Simulation summary

1. MgCd2Zn3O6 (P3m1): DFT (r2SCAN) (remark: without LO-TO splitting) maximum zone-center phonon frequency (no LO-TO splitting) 616 cm-1